DFT results

B3LYP-D4/C-PCM with 12 explicit outer waters run on [VO(C4H4O6)(OH)(H2O)2]⁰(aq), octahedral, singlet, ligand bound by 1 alcohol O and 1 carboxyl O, protonated at alcohol O and carboxyl O; ligand, in any protonation state: L-tartrate finished: mean bond length from V to the ligand's alcohol O = 1.830 Å, mean bond length from V to the ligand's carboxyl O = 2.025 Å, mean bond length from V to oxo = 1.581 Å, mean bond length from V to hydroxide = 1.760 Å, mean bond length from V to water = 2.301 Å, number of hydrogen bonds donated to the outer waters = 5